{"formula": "gallium cobalt fluoride GaCoF6", "sg": "R-3", "xc": "rMS-RPBEl", "spin polarisation near the Fermi level [%]": -100, "largest spin moment on one atom [μB]": 3.197}
{"formula": "cesium manganese fluoride CsMnF6", "sg": "R-3m", "case": "constrained to the CsReF6 lattice", "xc": "PBEsol", "spin polarisation near the Fermi level [%]": 100, "largest spin moment on one atom [μB]": 1.623}
{"formula": "intermetallic TaRuPt4", "sg": "F-43m", "xc": "LDA", "spin polarisation near the Fermi level [%]": 3.94}
{"formula": "intermetallic MnCu4Al5", "sg": "P4/mmm", "case": "-0.75% biaxial strain parallel to (100)", "xc": "GAM", "spin polarisation near the Fermi level [%]": -18.44, "largest spin moment on one atom [μB]": 2.548}
{"formula": "NaCrF6", "sg": "Fm-3m", "xc": "BLYP", "spin polarisation near the Fermi level [%]": 100, "largest spin moment on one atom [μB]": 0.933}
{"formula": "yttrium copper oxide YCu2O4", "sg": "I4_1/a", "case": "(001) biaxial strain, ε∥ = +3%, ε⊥ = 0", "xc": "vdW-DF2", "spin polarisation near the Fermi level [%]": 26.55, "largest spin moment on one atom [μB]": 0.252}
{"formula": "copper tin fluoride CuSnF6", "sg": "P-31c", "xc": "LDA+U", "spin polarisation near the Fermi level [%]": -100, "largest spin moment on one atom [μB]": 0.747}
{"formula": "intermetallic CoIn4Cu5", "sg": "P3m1", "case": "constrained to the CoAg4Cu5 lattice", "xc": "PBEsol", "remark": "doubtful", "spin polarisation near the Fermi level [%]": -31.87}